With DFT (r2SCAN), we obtain for CrLaSe3 [Pnma, no. 62] a phonon MFP at 50% of cumulative κ_L at room temperature from the Boltzmann transport equation with r2SCAN of 19.9 nm and a 4ph scattering rate Γ_4ph normalised by the total rate for heat-carrying modes at room temperature (BTE with r2SCAN force constants) of 7.0 %.
With r2SCAN+rVV10, we obtain for Ge2Se3 [R-3m] a phonon MFP at 50% of cumulative κ_L at room temperature from the Boltzmann transport equation with r2SCAN of 9.4 nm and a 4ph scattering rate Γ_4ph normalised by the total rate for heat-carrying modes at room temperature (BTE with r2SCAN force constants) of 6.0 %.
Calculations on GaNd3Te2 [Immm, no. 71] with DFT (r2SCAN) yield a phonon MFP at 50% of cumulative κ_L at room temperature from the Boltzmann transport equation with r2SCAN of 40.0 nm and a 4ph scattering rate Γ_4ph normalised by the total rate for heat-carrying modes at room temperature (BTE with r2SCAN force constants) of 11.9 %.
Calculations on Cs2NiCl5 [P4/mmm] with DFT (r2SCAN) yield a phonon MFP at 50% of cumulative κ_L at room temperature from the Boltzmann transport equation with r2SCAN of 5.9 nm and a 4ph scattering rate Γ_4ph normalised by the total rate for heat-carrying modes at room temperature (BTE with r2SCAN force constants) of 12.6 %.
Calculations on SnLa2O [P4/nmm, no. 129] with DFT (r2SCAN) yield a phonon MFP at 50% of cumulative κ_L at room temperature from the Boltzmann transport equation with r2SCAN of 29.1 nm and a 4ph scattering rate Γ_4ph normalised by the total rate for heat-carrying modes at room temperature (BTE with r2SCAN force constants) of 13.0 %.
With DFT (r2SCAN), we obtain for Al4BaO7 [C2/c, no. 15] a phonon MFP at 50% of cumulative κ_L at room temperature from the Boltzmann transport equation with r2SCAN of 46.5 nm, a lattice contribution to the thermal conductivity at room temperature (directional average, single isotope per element, r2SCAN + BTE) of 7.12 W/(m·K) and a 4ph scattering rate Γ_4ph normalised by the total rate for heat-carrying modes at room temperature (BTE with r2SCAN force constants) of 5.2 %.
With r2SCAN+rVV10, we obtain for RhPrBr [P-3m1, no. 164] a phonon MFP at 50% of cumulative κ_L at room temperature from the Boltzmann transport equation with r2SCAN of 21.2 nm and a 4ph scattering rate Γ_4ph normalised by the total rate for heat-carrying modes at room temperature (BTE with r2SCAN force constants) of 8.0 %.
Calculations on cuspidine-type Ga2Gd4O9 with DFT (r2SCAN) yield a phonon MFP at 50% of cumulative κ_L at room temperature from the Boltzmann transport equation with r2SCAN of 54.2 nm and a 4ph scattering rate Γ_4ph normalised by the total rate for heat-carrying modes at room temperature (BTE with r2SCAN force constants) of 7.3 %.
With r2SCAN+rVV10, we obtain for Sn2O3 (tin sesquioxide) [R-3, no. 148] a phonon MFP at 50% of cumulative κ_L at room temperature from the Boltzmann transport equation with r2SCAN of 186.8 nm, a lattice contribution to the thermal conductivity at room temperature (directional average, single isotope per element, r2SCAN + BTE) of 20.02 W/(m·K) and a 4ph scattering rate Γ_4ph normalised by the total rate for heat-carrying modes at room temperature (BTE with r2SCAN force constants) of 4.0 %.
With DFT (r2SCAN), we obtain for hocartite (SnFeAg2S4) a phonon MFP at 50% of cumulative κ_L at room temperature from the Boltzmann transport equation with r2SCAN of 19.2 nm and a 4ph scattering rate Γ_4ph normalised by the total rate for heat-carrying modes at room temperature (BTE with r2SCAN force constants) of 31.8 %.
With DFT (r2SCAN), we obtain for Ti3MnSe6 [R-3, no. 148] a phonon MFP at 50% of cumulative κ_L at room temperature from the Boltzmann transport equation with r2SCAN of 23.2 nm and a 4ph scattering rate Γ_4ph normalised by the total rate for heat-carrying modes at room temperature (BTE with r2SCAN force constants) of 7.7 %.
With DFT (r2SCAN), we obtain for Pb7GeO16 [Immm] a phonon MFP at 50% of cumulative κ_L at room temperature from the Boltzmann transport equation with r2SCAN of 20.7 nm and a 4ph scattering rate Γ_4ph normalised by the total rate for heat-carrying modes at room temperature (BTE with r2SCAN force constants) of 12.0 %.
With r2SCAN+rVV10, we obtain for PdTe2 (palladium ditelluride) [P-3m1, no. 164] a phonon MFP at 50% of cumulative κ_L at room temperature from the Boltzmann transport equation with r2SCAN of 22.4 nm and a 4ph scattering rate Γ_4ph normalised by the total rate for heat-carrying modes at room temperature (BTE with r2SCAN force constants) of 12.3 %.
With DFT (r2SCAN), we obtain for GaGd3O [Pm-3m, no. 221] a phonon MFP at 50% of cumulative κ_L at room temperature from the Boltzmann transport equation with r2SCAN of 17.7 nm and a 4ph scattering rate Γ_4ph normalised by the total rate for heat-carrying modes at room temperature (BTE with r2SCAN force constants) of 11.7 %.
Calculations on YNa3Si6O15 [C2/m, no. 12] with DFT (r2SCAN) yield a phonon MFP at 50% of cumulative κ_L at room temperature from the Boltzmann transport equation with r2SCAN of 21.9 nm and a 4ph scattering rate Γ_4ph normalised by the total rate for heat-carrying modes at room temperature (BTE with r2SCAN force constants) of 15.8 %.
With DFT (r2SCAN), we obtain for Ga2Ba6O [P21/c, no. 14] a phonon MFP at 50% of cumulative κ_L at room temperature from the Boltzmann transport equation with r2SCAN of 24.5 nm and a 4ph scattering rate Γ_4ph normalised by the total rate for heat-carrying modes at room temperature (BTE with r2SCAN force constants) of 10.6 %.
Calculations on Ni2Gd2Cl [P-6m2, no. 187] with r2SCAN+rVV10 yield a phonon MFP at 50% of cumulative κ_L at room temperature from the Boltzmann transport equation with r2SCAN of 4.7 nm and a 4ph scattering rate Γ_4ph normalised by the total rate for heat-carrying modes at room temperature (BTE with r2SCAN force constants) of 12.6 %.
Calculations on YSbSe3 [P21/m] with r2SCAN+rVV10 yield a phonon MFP at 50% of cumulative κ_L at room temperature from the Boltzmann transport equation with r2SCAN of 42.0 nm and a 4ph scattering rate Γ_4ph normalised by the total rate for heat-carrying modes at room temperature (BTE with r2SCAN force constants) of 4.8 %.
Calculations on Cr2FeSe4 [C2/m, no. 12] with DFT (r2SCAN) yield a phonon MFP at 50% of cumulative κ_L at room temperature from the Boltzmann transport equation with r2SCAN of 18.4 nm and a 4ph scattering rate Γ_4ph normalised by the total rate for heat-carrying modes at room temperature (BTE with r2SCAN force constants) of 10.3 %.
With DFT (r2SCAN), we obtain for AgTlO2 [R-3m, no. 166] a phonon MFP at 50% of cumulative κ_L at room temperature from the Boltzmann transport equation with r2SCAN of 17.5 nm and a 4ph scattering rate Γ_4ph normalised by the total rate for heat-carrying modes at room temperature (BTE with r2SCAN force constants) of 25.7 %.
With DFT (r2SCAN), we obtain for CoNa3O3 [P-1, no. 2] a phonon MFP at 50% of cumulative κ_L at room temperature from the Boltzmann transport equation with r2SCAN of 14.9 nm and a 4ph scattering rate Γ_4ph normalised by the total rate for heat-carrying modes at room temperature (BTE with r2SCAN force constants) of 10.4 %.
Calculations on inverse trirutile WCr2O6 [P42/mnm, no. 136] with DFT (r2SCAN) yield a phonon MFP at 50% of cumulative κ_L at room temperature from the Boltzmann transport equation with r2SCAN of 149.8 nm and a 4ph scattering rate Γ_4ph normalised by the total rate for heat-carrying modes at room temperature (BTE with r2SCAN force constants) of 3.0 %.
With DFT (r2SCAN), we obtain for SnZnCu2TeSe3 [Cm, no. 8] a phonon MFP at 50% of cumulative κ_L at room temperature from the Boltzmann transport equation with r2SCAN of 133.5 nm and a r2SCAN four-phonon scattering fraction for heat-carrying modes at room temperature of 13.3 %.
Calculations on Sc3SbTe3 [I4132, no. 214] with DFT (r2SCAN) yield a phonon MFP at 50% of cumulative κ_L at room temperature from the Boltzmann transport equation with r2SCAN of 76.6 nm and a 4ph scattering rate Γ_4ph normalised by the total rate for heat-carrying modes at room temperature (BTE with r2SCAN force constants) of 6.1 %.
Calculations on MoBiO4 [Cmcm, no. 63] with DFT (r2SCAN) yield a phonon MFP at 50% of cumulative κ_L at room temperature from the Boltzmann transport equation with r2SCAN of 7.1 nm and a 4ph scattering rate Γ_4ph normalised by the total rate for heat-carrying modes at room temperature (BTE with r2SCAN force constants) of 14.6 %.
Calculations on MgHf4O9 [C2/m] with DFT (r2SCAN) yield a phonon MFP at 50% of cumulative κ_L at room temperature from the Boltzmann transport equation with r2SCAN of 25.8 nm, a lattice contribution to the thermal conductivity at room temperature (directional average, single isotope per element, r2SCAN + BTE) of 6.29 W/(m·K) and a 4ph scattering rate Γ_4ph normalised by the total rate for heat-carrying modes at room temperature (BTE with r2SCAN force constants) of 5.7 %.
With r2SCAN+rVV10, we obtain for Sn2Te3 [R-3m, no. 166] a phonon MFP at 50% of cumulative κ_L at room temperature from the Boltzmann transport equation with r2SCAN of 13.8 nm and a 4ph scattering rate Γ_4ph normalised by the total rate for heat-carrying modes at room temperature (BTE with r2SCAN force constants) of 8.3 %.
With DFT (r2SCAN), we obtain for wolframite-type nickel(II) tungstate a phonon MFP at 50% of cumulative κ_L at room temperature from the Boltzmann transport equation with r2SCAN of 41.0 nm and a 4ph scattering rate Γ_4ph normalised by the total rate for heat-carrying modes at room temperature (BTE with r2SCAN force constants) of 3.9 %.
With DFT (r2SCAN), we obtain for RhZnNa2O4 [P2/m, no. 10] a phonon MFP at 50% of cumulative κ_L at room temperature from the Boltzmann transport equation with r2SCAN of 16.1 nm and a 4ph scattering rate Γ_4ph normalised by the total rate for heat-carrying modes at room temperature (BTE with r2SCAN force constants) of 8.5 %.
Calculations on MoNdO4 [C2/c, no. 15] with DFT (r2SCAN) yield a phonon MFP at 50% of cumulative κ_L at room temperature from the Boltzmann transport equation with r2SCAN of 21.6 nm and a 4ph scattering rate Γ_4ph normalised by the total rate for heat-carrying modes at room temperature (BTE with r2SCAN force constants) of 8.2 %.
Calculations on Cr2Ra3S6 [R-3c, no. 167] with DFT (r2SCAN) yield a phonon MFP at 50% of cumulative κ_L at room temperature from the Boltzmann transport equation with r2SCAN of 24.4 nm and a 4ph scattering rate Γ_4ph normalised by the total rate for heat-carrying modes at room temperature (BTE with r2SCAN force constants) of 4.9 %.
Calculations on IrSc2O6 [P42/mnm, no. 136] with DFT (r2SCAN) yield a phonon MFP at 50% of cumulative κ_L at room temperature from the Boltzmann transport equation with r2SCAN of 66.0 nm and a 4ph scattering rate Γ_4ph normalised by the total rate for heat-carrying modes at room temperature (BTE with r2SCAN force constants) of 4.1 %.